We ran HSEsol on ordered Ge1.5Si1.5N4 [P-6, hexagonal] and found that its theoretical energy gap is 4.4 eV.
When AgP2VSe6 [C2] is calculated with PBE+D3(BJ), the DOS within ~0.2 eV of EF is 0.474 states/eV per atom, the spin polarization around the Fermi energy is 99.81 % and the largest local magnetic moment (spin contribution) is 1.902 μ_B.
When BiSbTe3 [C2/m, monoclinic] (C2/m atomic arrangement with 56% mixed pairs) is calculated with PBEsol+D3(BJ), the cell volume per atom is 31 Å³ per atom.
We ran DFT-PBE on sodium iron arsenide (NaFeAs) [P4/nmm, tetragonal] ((001)-plane biaxial strain: -3%, cell clamped out of plane) (remark: doubtful) and found that its DOS within ~0.2 eV of EF is 0.591 states/eV per atom.